DFT results

[r2SCAN molecular dynamics] GaN(0001) surface with Cl at three-quarter coverage with respect to the top Ga layer, one impact of a neutral 5 eV H atom, incident along the normal, aimed at a point 0.1 Å from the highest Ga atom, on a line that passes 1.78 Å from Cl 1.8 Å above the top and 1.85 Å from Cl 1.8 Å above the top, slab at 0 K (remark: one trajectory, not a mean): largest depth attained by H along the inward normal from the uppermost host atom (negative above it) = -1.04 Å, minimum projectile–Cl separation during the impact = 1.80 Å, minimum projectile–Ga separation during the impact = 1.05 Å, minimum projectile–N separation during the impact = 2.46 Å, highest recoil energy among the slab's nitrogen atoms = 0.01 eV, highest recoil energy among the slab's gallium atoms = 0.30 eV